Simulation summary

* amorphous InZnO_x (In/Zn = 1/3), Zn atom (neighbours O at 1.93, 1.94 and 2.04 Å; H at 1.59 Å; nearest metal Zn at 2.64 Å; 1.59 Å from the defect) at an O vacancy holding two H (charge 0; as two H on metals; the missing O was bonded to 2 In and 2 Zn; nearest metals Zn at 1.9 Å, Zn at 2.3 Å, In at 2.4 Å, In at 2.6 Å and Zn at 2.7 Å): LAK ΔSCF on r²SCAN geometries (remark: not checked against measurements; a learned potential made the glass; includes a lasting rearrangement of the glass) core-level Zn 2p binding-energy shift (relative to its element's mean in the defect-free film) 0.11 eV
* amorphous phase of In-Ga-Zn-O with 2:2:1 cation stoichiometry, Zn atom (neighbours O at 1.95, 1.96, 2.02 and 2.05 Å; nearest metal In at 3.05 Å), defect-free, quenched sample 8: HSE06 ΔSCF on r²SCAN geometries (remark: not checked against measurements; a learned potential made the glass) core-level Zn 2p binding-energy shift (relative to its element's mean in the defect-free film) 0.44 eV